Calculated properties

When Zr2TaVGe2 [Immm] is calculated with r²SCAN, the mean atomic volume is 17.7 Å³/atom.
We ran vdW-DF-cx on tetragonal LaY2In [I-4m2] and found that its density of electronic states g(E) within roughly 0.2 eV on either side of the Fermi level is 1.259 states/eV per atom and its average vF is 2.613 10⁵ m/s.
We ran GGA-PBEsol on neutral Va_V in hexagonal Ta4V3 [P6/mmm] (28-atom cell, V-rich) and found that its E_f is 2.79 eV.
We ran HSEsol on Nb4MoNi [P4/mmm] and found that its density of electronic states g(E) within roughly 0.4 eV on either side of the Fermi level is 0.745 states/eV per atom.